Formula; Symmetry; Case; Method; Result
Nb2 Pb1; I4/mmm, #139; -; PBEsol+SOC; lowest q = 0 optical phonon frequency ν_opt (minus sign if imaginary) 137.2 cm⁻¹
As1 O3 Sc1; R3m, #160; fixed YAsO3 cell; DFT-LDA; "lowest q = 0 optical phonon frequency ν_opt (minus sign if imaginary) 162.7 cm⁻¹; mean clamped-ion dielectric constant 3.969; polarization-averaged long-wavelength refractive index 1.992; double refraction (ne − no) -0.186"
Cu1 Mg1 O2; Cmme, #67; uniaxially strained by +1.5% along [010]; SevenNet-0 (machine-learned potential); lowest q = 0 optical phonon frequency ν_opt (minus sign if imaginary) 112.1 cm⁻¹
Ca1 Mn2 P2; P-3m1, #164; uniaxially strained by -1.5% along [0001]; DFT (PBEsol); lowest q = 0 optical phonon frequency ν_opt (minus sign if imaginary) 157.4 cm⁻¹
Ge1 Mo3 Sn1 Ti3; R3, #146; -; DFT (PBEsol); lowest q = 0 optical phonon frequency ν_opt (minus sign if imaginary) 104.7 cm⁻¹
Al1 B4 N5; Imm2, #44; -; GFN1-xTB (tight binding); lowest q = 0 optical phonon frequency ν_opt (minus sign if imaginary) 249.3 cm⁻¹
Ca2PF; Pmmn; +1% biaxial strain in the (001) plane; PBEsol+D3; lowest q = 0 optical phonon frequency ν_opt (minus sign if imaginary) 95.96 cm⁻¹
Al1 As2 In3 Sb2; Cmm2, #35; uniaxially strained by -1% along [010]; hybrid DFT (HSE06); lowest q = 0 optical phonon frequency ν_opt (minus sign if imaginary) 47.19 cm⁻¹
pyrite-type silica; Pa-3, #205; 1.5 GPa; PET-OMAD-S (machine-learned potential); lowest q = 0 optical phonon frequency ν_opt (minus sign if imaginary) 325.5 cm⁻¹
Bi1 Ge2 Sb1 Se5; Cm, #8; -; PET-MAD-S 1.6 (machine-learned potential); lowest q = 0 optical phonon frequency ν_opt (minus sign if imaginary) -86.33 cm⁻¹
In4 Se7 Sn1; P-3m1, #164; -; r²SCAN+rVV10; lowest q = 0 optical phonon frequency ν_opt (minus sign if imaginary) -62.74 cm⁻¹
H5NCl2; Imm2; at 8 GPa; HSE06+D3; lowest q = 0 optical phonon frequency ν_opt (minus sign if imaginary) 144.6 cm⁻¹